Simulation summary

Formula  Case  Theory  Remark  Quadrupole coupling C_Q of ¹⁷O [MHz]
amorphous In-Zn oxide (In:Zn = 1:1)  O atom (bonded to 2 In and 1 Zn at 1.92 to 2.12 Å), defect-free, quenched sample 6  r²SCAN with semicore states  such values missed their lab check; a learned potential made the glass  3.78
amorphous 1:3:6 indium-gallium-zinc oxide  O atom (bonded to 1 Ga and 2 Zn; 3.01 Å from the defect) at an O vacancy (charge +2; the missing O was bonded to 1 Ga and 3 Zn; nearest metals Zn at 2.3 Å, Zn at 2.5 Å, Zn at 2.6 Å, Ga at 2.8 Å and Zn at 3.2 Å)  HSE06 on r²SCAN geometries  such values missed their lab check; a learned potential made the glass; includes a lasting rearrangement of the glass  4.75